{"compound": "initially bare Ag(100), after adsorbing 3.0 Cl per nm²", "system": "1.33 nm² cell", "method": "r²SCAN+rVV10", "remark": "from a provisional projection", "mean Cl-Ag ICOHP for added Cl bonded to 4 Ag [eV]": -0.69, "mean BO(Cl–Ag) by ICOBI, added Cl bonded to 4 Ag": 0.11}